Crystal & Symmetry & System & Theory & Remark & Result \\
\hline
CoIn2 & Fddd & uniaxial strain ∥ [001]: +1.5%, transverse dimensions constant & MACE-MPA-0 (machine-learned potential) & - & strain energy E_s 1.942 meV/atom; stress along the uniaxial loading direction (positive for tension) 2.207 GPa \\
La3CoAlS7 & P6_3 & FM & HSE & - & magnetic moment per atom 0.2 μB per atom \\
BaSr2RuSb2O6 & P3m1 & +3% biaxial strain in the (0001) plane, other dimensions held & PBEsol+DMFT & - & largest long-lived d-shell local moment in the paramagnetic state 0.047 μB; largest instantaneous d-electron local moment 0.991 μB; mass enhancement m*/m 1.036 \\
CsNa2VO4 & I-42m & - & optB88-vdW & - & conduction-band effective mass 1.84 m0 \\
HfPd2In & P4/mmm & - & r²SCAN & - & incompressibility 127 GPa \\
YFeB & P4/nmm & under biaxial strain of +1% in the (001) plane & MS1 & doubtful: it relaxed to a cell whose proportions differ from the given one's by over 8% & magnetic moment per atom 0.5 μB per atom \\
TaNbW6 & Amm2 & - & BEEF-vdW & doubtful: it includes the strain energy of another functional's geometry & energy relative to the ordered P4/mmm structure 0.107 meV/atom \\
Li2N2C2SO & Pm & - & HSE06+D3(BJ) & - & computed minimum direct band gap 5.649 eV \\